Calculated properties

AlMe2Cl on the clean, unpassivated In0.5Ga0.5As(110) surface, not dissociated, surface concentration 0.69E14 cm-2 by RPBE-D3//r2SCAN+rVV10 (remark: the same calculation in r2SCAN+rVV10 missed its lab check; the alloy is an ordered stand-in) -> adsorption energy relative to half a free dimethylaluminum chloride molecule, [AlMe2Cl]2 -0.80 eV
single Co adatom on Si(100)-(2×1):H (1 H per Si dimer atom) by PBEsol (remark: the same calculation in r2SCAN+rVV10 missed its lab check on barriers; it lies within the top layers, so is no ordinary adatom) -> adatom migration barrier for hopping in the most favourable direction 1.875 eV
trigonal SiO2 (silica) (#152), low-quartz structure, tension ∥ [10-10], all other σij = 0 by r2SCAN -> interatomic distance of the most elongated Si-O neighbor pair at 10% strain in tension 1.626 Å, interatomic distance of the most elongated Si-O neighbor pair at 12.5% strain in tension 1.634 Å, interatomic distance of the most elongated Si-O neighbor pair at 15% strain in tension 1.642 Å, interatomic distance of the most elongated Si-O neighbor pair at 17.5% strain in tension 1.652 Å, interatomic distance of the most elongated Si-O neighbor pair at 20% strain in tension 1.663 Å, interatomic distance of the most elongated Si-O neighbor pair at 22.5% strain in tension 1.677 Å
gaseous Si(allyl)(OMe)3, name: (allyl)trimethoxysilane by binary-encounter-Bethe (BEB) theory on Hartree-Fock orbitals with an ωB97M-V threshold (remark: not checked against measurements) -> total electron-impact ionization cross section at 10 eV 0.158 Å², total electron-impact ionization cross section at 12 eV 0.512 Å², total electron-impact ionization cross section at 15 eV 2.00 Å², total electron-impact ionization cross section at 20 eV 6.11 Å², total electron-impact ionization cross section at 30 eV 13.3 Å², total electron-impact ionization cross section at 50 eV 19.9 Å²
the Σ31 (7-32)[11-2] symmetric tilt grain boundary in bcc Ta by r2SCAN -> shortest tantalum-tantalum distance 2.57 Å
gaseous InMe2(OiPr), name: isopropoxodimethylindium by binary-encounter-Bethe (BEB) theory on Hartree-Fock orbitals with an ωB97M-V threshold (remark: not checked against measurements) -> total electron-impact ionization cross section at 10 eV 0.173 Å², total electron-impact ionization cross section at 12 eV 0.730 Å², total electron-impact ionization cross section at 15 eV 2.20 Å², total electron-impact ionization cross section at 20 eV 6.45 Å², total electron-impact ionization cross section at 30 eV 12.6 Å², total electron-impact ionization cross section at 50 eV 18.1 Å²
single gas-phase pair of neutral Co and Ni atoms, μ < 0 if Ni is δ−, lowest-energy electronic solution found by scalar-relativistic r2SCAN -> dipole at 1.2 Å internuclear separation -0.11 D, dipole at 1.3 Å internuclear separation -0.29 D, dipole at 1.4 Å internuclear separation -0.40 D, dipole at 1.5 Å internuclear separation -0.38 D, dipole at 1.6 Å internuclear separation -0.31 D, dipole at 1.8 Å internuclear separation -0.26 D
HfSiO4/Si(001) interface with a nearby oxygen vacancy, 5.7 Å from the lower Si(001) interface (interface 2) into the amorphous HfSiO4, bonded to 2 Si atoms by HSE06 (remark: one site in one model; one charge is only metastable; not converged with the cell's size; a lower structure may be missing; this method missed its lab check) -> thermodynamic transition level ε(+2/0) relative to the Si valence band maximum -0.12 eV, (+2/0) charge transition level below the CBM of Si 1.25 eV, trap energy ET − EV for the +2/0 transition, with respect to the a-HfSiO4 valence band 3.07 eV, (+2/0) charge transition level below the CBM of amorphous HfSiO4 2.83 eV
reaction in which aqueous acid, as H3O⁺, hydrolyzes the Sn–N bond of a Sn(OH)3-NHSn(OH)3 cluster mimicking an oxidized tin nitride surface, hydrolysis reaction, 3 additional explicit waters, etchant concentration 1 mol/L by ωB97M-V/SMD//B3LYP-D4 (remark: this method missed its lab check; no saddle was found, so a constrained structure stands in for it; includes the metal's uptake of water; the metal may hold too few waters; forms with a further bridge, which can be much lower, were left out) -> ΔE_elec(TS, Sn–N cleavage) vs. separated reactants -132.3 kJ/mol
clean RuAl(110), Ge atom (in GeH2; bonded to 2 H, and to 2 Ru of the surface) of reacted GeH4 (split into GeH2 (on Ru) and 2 × H (on Ru)), at a coverage of 1.00/nm² by PBEsol ΔSCF on r2SCAN+rVV10 geometries (remark: not checked against measurements; a 3p hole stands in for the 3d one; other products may be lower) -> shift in Ge 3d5/2 core ionisation energy (binding energy plus adsorbate-free surface work function) relative to germanium attached to 4 H in GeH4 gas -3.44 eV
O-site vacancy in a low-density amorphous InGaZnO4 model (4.75 g/cm³), N = 168 atoms, sample 7 by r2SCAN (remark: a learned potential made the glass; not checked against measurements) -> long-range migration barrier from the lowest-energy site, charge state +2 1.47 eV
amorphous 1:3:2 indium-gallium-zinc oxide, Zn atom (bonded to 5 O; 3.87 Å from the defect) at an O vacancy holding one H (charge -1; as H on metal; the missing O was bonded to 2 In and 1 Ga; nearest metals Ga at 1.8 Å, In at 1.8 Å, In at 2.0 Å, Ga at 3.2 Å and Ga at 3.2 Å) by LAK on r2SCAN geometries (remark: such values missed their lab check; a learned potential made the glass; it may ionize in a larger cell; metals trap two of the electrons, and in HSE06 such forms are almost never as stable as charge +1) -> ⁶⁷Zn quadrupolar coupling constant C_Q -15.8 MHz
wurtzite AlN with Hf on 6.25% of the cation sites and compensating vacancies on 2.08% of the cation sites, stress-free, one quasi-random Al44Hf3N48 cell, uniform polarization reversal through the layered hexagonal structure by r2SCAN+rVV10 -> mean anion shift relative to the cation sublattice 1.150 Å, path-averaged effective charge of an anion -2.96 e
the gas-phase dissociative ionization e⁻ + ZrCl2(NEtMe) → ZrCl2⁺ + NEtMe + 2 e⁻ by r2SCAN-D4//ωB97X-D3(BJ) (remark: not checked against measurements) -> thermochemical reaction threshold ΔE(0 K) 11.15 eV
gaseous In(acac)3, name: tris(acetylacetonato)indium by PBE0-D3(BJ)//ωB97X-D3(BJ) (remark: not checked against measurements) -> vertical IE 7.78 eV, adiabatic ionisation potential (AIP) 7.51 eV, adiabatic electron affinity Eea 0.22 eV, vertical detachment energy (VDE) of the anion 0.74 eV
the gas-phase dissociation SiHEt2⁺ → SiEt2 + H⁺ by ωB97M-V//ωB97X-D3(BJ) (remark: not checked against measurements) -> energy change on dissociation at 0 K 9.77 eV
O vacancy plus added NH near the interface between amorphous HfO2 and the amorphous In2O3 beneath it, 2.0 Å from interface 1 on the amorphous HfO2 side by HISS (remark: one site in one model; a lower structure may be missing; the passivant doesn't stay bonded at the defect; includes a wider rearrangement of the stack; not checked against measurements) -> passivation reaction energy (exothermic negative), chemical potentials from N2 and H2 molecules, Fermi level at midgap of amorphous In2O3 -0.92 eV, passivation reaction energy using NH3 as the source and giving off H2 (negative for exothermic), with EF at mid-gap of amorphous In2O3 0.31 eV
SiF2I2* → SiFI2* + F* on the Si-terminated C54-TiSi2(111) surface by rev-vdW-DF2 (remark: not checked against measurements) -> reaction energy relative to isolated adsorbed species, without coadsorbate interactions -0.59 eV
gas-phase elimination of atomic iodine from RhI(CO)2⁺ yielding Rh(CO)2⁺ by ωB97M-V//ωB97X-D3(BJ) (remark: not checked against measurements; a ground state's spin is unsure) -> energy change on dissociation at 0 K 1.45 eV
α-quartz germanium dioxide (#152), F_O, Δμi = 0 for all elements, relative to the elemental phases by r2SCAN with HSE06 band edges (remark: not checked against measurements) -> defect formation energy E^f for a mid-gap Fermi level -0.56 eV, q minimizing the formation energy E_f(q) at EF = Eg/2 above the VBM 1 e
the gas-phase reaction Cu(acac)(NCMe) → Cu(acac) + MeCN, NCMe: acetonitrile, acac: acetylacetonato by PBE0-D3(BJ) -> reactant Cu-N distance to the leaving group 1.813 Å, Wiberg-Mayer bond order to the leaving group (total) 0.42, k_rel (relaxed force constant) of the bond undergoing dissociation 199 N/m, QTAIM charge of the leaving ligand in the reactant -0.02 e, non-ZPE-corrected dissociation energy to fragments in their unrelaxed geometries 143 kJ/mol
one Ag atom on free-standing pristine monolayer 1T-HfSe2 by RPBE on r2SCAN+rVV10 geometries (remark: not checked against measurements; may not be converged) -> cross-layer diffusion barrier starting at the landing site 2.41 eV
reaction MoH2(EtCp)* → MoH(EtCp)* + H* on Mo(110) by RPBE//rev-vdW-DF2 (remark: this method puts whole depositions too far uphill) -> reaction energy relative to isolated adsorbed species, without coadsorbate interactions 0.63 eV
hexagonal InN (indium nitride) (#186), (0001) I1 intrinsic stacking fault, biaxially compressed by 2% in the plane, recurring with a period of 49 Å by TASK on r2SCAN geometries (remark: not checked against measurements) -> calculated BGN 0.022 eV, valence band maximum relative to that of the perfect crystal 0.010 eV, conduction-band-edge shift with respect to the defect-free crystal, ΔE_CBM -0.013 eV